Computed values

1. Li11Ta3O9F4 in Cm, gap: HSE06, wavelength: 589, thickness: 500: r2SCAN with spin-orbit coupling, by independent particles and with the shift to HSE06's gap, at 589 nm SOC-included sub-direct-gap refractive index at 589 nm 2.09, birefringence Δn at 589 nm for a photon energy below the direct gap with spin-orbit coupling included 0.410